Calculated properties

Formula	Space group	Method	Remark	Result
CuPt-ordered In0.5Ga0.5Sb	-	r²SCAN+rVV10	-	field gradient Vzz (In) 0.61 ×10²¹ V/m²; field gradient's asymmetry (In) 0.00; quadrupole coupling size (In) 11.4 MHz; highest NQR line (In) 1.90 MHz; field gradient Vzz (Ga) -0.95 ×10²¹ V/m²; field gradient's asymmetry (Ga) 0.00
trigonal Cs3Ag2F9	P-3m1	r²SCAN shifted to the HSE06 gap	-	refractive index at long wavelengths 1.94; electronic permittivity 3.75; refractive index at 589 nm 2.20; birefringence at long wavelengths 0.046; birefringence at 589 nm 0.099; Abbe number 3.0
Zr2Cu2Ga	P4/mbm	r2SCAN meta-GGA	-	resistivity times mean free path along worst axis 28.7 ×10⁻¹⁶ Ω m²
rhombohedral KScIn2Br6	R-3	HSE06 hybrid DFT	-	computed least direct gap 3.58 eV; computed band gap with spin-orbit coupling 3.57 eV
tetragonal La12ScAl3	P4/mmm	r2SCAN meta-GGA	-	interband ε2 (0.5 eV) 82; interband ε2 (0.75 eV) 60; interband ε2 (1 eV) 50; interband ε2 (1.25 eV) 46; interband ε2 (1.5 eV) 38; interband ε2 (2 eV) 26
Ti8Nb	I4/mmm	r2SCAN meta-GGA	-	elastic constant (C11) 176 GPa; elastic constant (C12) 67.3 GPa; elastic constant (C13) 111 GPa; elastic constant (C33) 131 GPa; elastic constant (C44) 64.6 GPa; elastic constant (C66) 13.2 GPa
orthorhombic PrCr2B6	Immm	r2SCAN meta-GGA	metallic, and in good metals electrons carry most of the heat	bulk over shear modulus 1.08; longitudinal sound speed 8.69 km/s; transverse sound speed 5.59 km/s; mean sound speed 6.14 km/s; Debye temperature 860 K; minimum lattice thermal conductivity 2.4 W/(m K)
tetragonal Mg30ZnCrO32	P4/mmm	r²SCAN+U	-	nearest neighbours (Mg–O) 2.03 Å; nearest neighbours (Cr–O) 2.07 Å; nearest neighbours (Zn–O) 2.12 Å
tetragonal Mg2TaPd9	P4/mmm	r2SCAN meta-GGA	-	mean Bader basin volume (Mg) 5.5 Å³; mean Bader basin volume (Ta) 12.6 Å³; mean Bader basin volume (Pd) 17.7 Å³
orthorhombic RbSc3F10	Pmma	r2SCAN meta-GGA	-	distance to the next valence band 0.00 eV
monoclinic Cu6AuZn2	C2/m	r2SCAN meta-GGA	-	elastic constant (C46) -1.0 GPa
YNi2Ge3	I4/mmm	r2SCAN meta-GGA	-	unscreened plasma energy of free electrons 4.31 eV; least unscreened plasma energy over polarisations 3.61 eV; lowest plasmon 16.58 eV; plasmonic quality −ε1/ε2 at 633 nm 0.09; sunlight absorbed by an opaque piece 43 %; daylight through a 10 nm film 32 %